First-principles data

PET-OMAD-S (machine-learned potential) run on ordered Sn0.75Si0.25 [P-4m2], (100) biaxial strain, ε = -4.5% finished: volume = 29 Å³ per atom
PET-OMat-S (machine-learned potential) run on Fe2MnPtNi4 [Pmm2] (remark: not the ground state; without LO-TO splitting) finished: highest zone-center phonon frequency = 271 cm⁻¹